Computed values

## reaction InOI(g) + e⁻ → InI⁺(g) + O(g) + 2e⁻
r2SCAN-D4//ωB97X-D3(BJ) results
remark: not checked against measurements
thermochemical threshold energy at 0 K: 11.25 eV

## hydrogen-terminated silicon (110) surface with one H atom on each topmost Si, SiHCl3 adsorbed, 1.25 nm² periodic slab, gas held at 10 Pa
transition-state theory on HSE06-D3(BJ)//r2SCAN+rVV10 results
remark: not checked against measurements
log10 of the equilibrium fractional coverage by the intact molecule, ignoring reactions (250 °C): -8.7

## δ-Ni₅Ga₃, (110) surface on top, [001] current flow, single-crystal, purely diffuse surfaces, a the shorter of the a and b axes
r2SCAN + a Boltzmann size-effect model results
remark: not checked against measurements; its bulk resistivity comes from a calculation that missed its lab check
square-wire resistivity at 295 K (5 nm wide): 34.5 μΩ cm
square-wire resistivity at 295 K (10 nm wide): 24.0 μΩ cm
square-wire resistivity at 295 K (20 nm wide): 18.4 μΩ cm

## lone Rh ad-atom directly on TaC(100), with no layer in between
transition-state theory on r2SCAN+rVV10 results
remark: this method missed its lab check on barriers
rate per path of hopping in the easiest direction (25 °C): 1.5e+06 s⁻¹
rate per path of hopping in the easiest direction (100 °C): 1.9e+07 s⁻¹
rate per path of hopping in the easiest direction (250 °C): 3.3e+08 s⁻¹
rate per path of hopping in the easiest direction (400 °C): 1.6e+09 s⁻¹

## surface reaction Mo(NH₃)(OH)(ads) → Mo(H₂O)(NH₂)(ads) on Mo/N-terminated β-Mo₂N(001)
rev-vdW-DF2 results
remark: this method puts whole depositions too far uphill
reaction energy (each species adsorbed separately): 0.35 eV

## the product complex of the gas-phase ligand exchange Mo(CH2CHCH2)Cp(CO)2 + Si2H6 → MoHCp(CO)2 + CH2CHCH2SiH2SiH3, singlet
ωB97X-D3(BJ) results
C-H Mayer bond order (shorter additional bond between the two reactants): 0.14
C-H distance (longer additional bond between the two reactants): 1.93 Å
C-H Mayer bond order (longer additional bond between the two reactants): 0.12
total Hirshfeld charge on the first reactant's atoms: 0.10 e

## Mn segregated at the Σ3 (112)[11̄0] symmetric tilt grain boundary in fcc Ir, replacing iridium 1.4 Å from the grain-boundary plane, one solute atom for every 0.72 nm²
r2SCAN meta-GGA results
remark: this method missed its lab check
segregation energy from a substitutional site in bulk Ir (negative if bound): 0.05 eV

## amorphous HfO₂ with 6.7×10¹⁴ OH/cm², reaction O-H* + Ru(tmm)(CO)3 → O-Ru(CO)3(tmm·H)* (Ru(tmm)(CO)3 = tricarbonyl(trimethylenemethane)ruthenium) at a full inhibitor layer of trimethoxy(propyl)silane (bound by Si(nPr)(OMe)3 + H* → SiC5H13O2* + CH4O; 2.5 per nm²), less one molecule per cell,, 1.19 nm² periodic slab, gas held at 10 Pa
transition-state theory on ωB97M-V//r2SCAN+rVV10 results
remark: not checked against measurements; one patch of a glass that a learned potential made; other bonds change too; with estimated vibrations
log10 of the reverse rate constant in s⁻¹ (250 °C): -3.5

## α-cristobalite SiO2(101) with 4.9 single silanols per nm², O atom (in C2H8GaHfO3; bonded to Ga and Hf; accepting an H bond from O) of the adsorbed product of the step Hf-O-H* + GaMe3 → Hf-O-GaMe2* + CH4 (earlier: HfCl4 binds at O-H and loses Cl as HCl, then H2O replaces the grafted group's Cl with OH, releasing HCl (three times)), coverage 0.61 per nm²
PBEsol ΔSCF on r2SCAN+rVV10 geometries results
remark: not checked against measurements; the product may have lower forms
core-level O 1s binding-energy shift (relative to O bonded to 2 H in gaseous H2O): -3.99 eV

## NH3 adsorbed on Al-terminated RuAl(100)
optB88-vdW//rev-vdW-DF2 results
remark: the same calculation in rev-vdW-DF2 missed its lab check on binding energies
harmonic free energy of adsorption at 10 Pa (200 °C): 0.20 eV
harmonic free energy of adsorption at 10 Pa (300 °C): 0.42 eV
harmonic free energy of adsorption at 10 Pa (400 °C): 0.63 eV

## sandwich of non-crystalline HfO₂ between TiN(001) slabs (oxygen content raised by 5.2 atoms per nm²), Hf atom (bonded to 7 O at 2.04 to 2.27 Å; bonded to the added O; 3.2 Å into the amorphous HfO2 from the electrode's outer plane) at interstitial O (1.5 Å into the amorphous HfO2 from the electrode's outer plane) in a stack
PBEsol ΔSCF on r2SCAN geometries results
remark: atoms' shifts narrowly missed their lab check; one small model of the interface; the stack has a lower, rebuilt form; includes a wider rearrangement of the stack; atoms move off their sites; the shift's zero is unsure by a few tenths of an eV; the frozen core made Hf's shifts 21% too large in test molecules
core-level Hf 4f binding-energy shift (relative to the mean line 3 to 5.5 Å from the metal in the amorphous HfO2 without the defect): -0.29 eV
initial-state part of the Hf 4f shift (relative to the mean line 3 to 5.5 Å from the metal in the amorphous HfO2 without the defect): -0.23 eV
final-state (screening) part of the Hf 4f shift (relative to the mean line 3 to 5.5 Å from the metal in the amorphous HfO2 without the defect): -0.06 eV

## Σ3 (110)/(114)[11̄0] ATGB in CsCl-type RhAl
DFT (PBEsol) results
remark: not checked against measurements
grain boundary energy: 1.425 J/m²

## a-InGaZnO (In:Ga:Zn = 1:4:1), Ga atom (bonded to 4 O; 3.81 Å from the defect) at an O vacancy holding two H (charge +2; as one H on metal and a hydroxyl; the missing O was bonded to 3 Ga; nearest metals Ga at 1.8 Å, Ga at 2.4 Å, Ga at 2.8 Å, Ga at 2.9 Å and Ga at 3.1 Å)
r2SCAN meta-GGA results
remark: such values missed their lab check; a learned potential made the glass
quadrupole coupling C_Q of ⁷¹Ga: 23.1 MHz
field-gradient asymmetry η: 0.69

## hydroxylated MgO(111), with 13.1 bridging OH per nm², band of the bend of OH bonded to Hf and three Mg (the higher in wavenumber of 2 such; one mode per cell) at the reacting site after the step O-H* + HfCl4 → O-HfCl3* + HCl, cell area 0.9 nm²
DFT (PBEsol) results
remark: not checked against measurements; the product may have lower forms; rough, from few k-points
infrared intensity (per cell, summed over both in-plane directions): 170 km/mol

## low-density a-InGaZnO₄ (5.53 g/cm³) with interstitial Cl, EF = E_CBM, with respect to ½Cl₂, site geometry at charge -1: chloride ion, d(Cl–In) = 2.55 and 2.71 Å
r2SCAN meta-GGA results
remark: a learned potential made the glass; not checked against measurements; one site in one model
formation energy (charge -1): -1.33 eV

## amorphous In-Ga mixed oxide with a molar In-to-Ga ratio of 1:2, Ga atom (bonded to 4 O; to 5 O without the defect; 2.11 Å from the defect) at an O vacancy (charge +2; the missing O was bonded to 1 In and 2 Ga; nearest metals Ga at 2.1 Å, In at 2.1 Å, Ga at 2.2 Å, Ga at 2.6 Å and Ga at 3.4 Å)
HSE06 on r2SCAN geometries results
remark: such values missed their lab check; a learned potential made the glass; includes a lasting rearrangement of the glass
quadrupole coupling C_Q of ⁷¹Ga: 22.1 MHz